{"formula": "intermetallic InSn5", "case": "slab cut parallel to the (010) plane, film thickness ca. 14 Å, Miller indices {110} in the underlying tetragonal lattice, Pb substitution at the outermost Sn positions", "xc": "MVS", "N(E) within ~0.2 eV of EF [states/eV per atom]": 0.448}
{"formula": "intermetallic Pd2In(001)", "sg": "Pnma, no. 62", "case": "16.5 Å thick", "xc": "r2SCAN+rVV10", "work function φ [eV]": 4.50}